Calculated properties

| crystal | functional | remark | result | measured |
|---|---|---|---|---|
| GaSb (110) contacted by Y | r2SCAN with HSE06 band edges | this method failed a lab check: a barrier's change between two contacts on one III–V crystal; this method failed a lab check: a barrier's change between two nitrides or other such compounds on Si or Ge | Schottky barrier Φ$_n$ 0.221 eV; Schottky barrier Φ$_p$ 0.316 eV | - |
| AlP (001) contacted by CoSi$_2$ | r2SCAN with HSE06 band edges | this method failed a lab check: a barrier's change between two contacts on one III–V crystal; this method failed a lab check: a barrier's change between two nitrides or other such compounds on Si or Ge | Schottky barrier Φ$_n$ 0.930 eV; Schottky barrier Φ$_p$ 1.33 eV | - |
| 1L-GaS/VSe$_2$ | r2SCAN+rVV10 with HSE06 band edges | this method failed a lab check: a barrier's change between two contacts, against spectra | Schottky barrier Φ$_n$ 1.58 eV; Schottky barrier Φ$_p$ 1.69 eV | - |
| TaB (010) on top of hexagonal GaN (10-10) | r2SCAN+rVV10 with HSE06 band edges | this method failed a lab check: a barrier's change between two metals on one substrate | Schottky barrier Φ$_n$ 1.07 eV; Schottky barrier Φ$_p$ 2.13 eV | - |
| CrB$_4$ (001) on top of AgAlTe$_2$ (101) | r2SCAN+rVV10 with HSE06 band edges | this method failed a lab check: a barrier's change between two metals on one substrate | Schottky barrier Φ$_n$ 1.06 eV; Schottky barrier Φ$_p$ 0.902 eV | - |
| PdTe (10-10) on top of tetragonal PbTiO$_3$ (100) | r2SCAN+rVV10 with HSE06 band edges | this method failed a lab check: a barrier's change between two metals on one substrate | Schottky barrier Φ$_n$ 1.78 eV; Schottky barrier Φ$_p$ 1.08 eV | - |
| film of In (101) on wurtzite-type ZnO (11−20) | r2SCAN+rVV10 with HSE06 band edges | - | Schottky barrier Φ$_n$ -0.0420 eV | In on ZnO: Schottky barrier for electrons = 0.3 eV (300 K, n-type; average where reported values spread) |
| Pd2Si on CdS(0001) | r2SCAN with HSE06 band edges | this method failed a lab check: a barrier's change between two contacts on one III–V crystal; this method failed a lab check: a barrier's change between two nitrides or other such compounds on Si or Ge | Schottky barrier Φ$_n$ 0.352 eV; Schottky barrier Φ$_p$ 1.81 eV | - |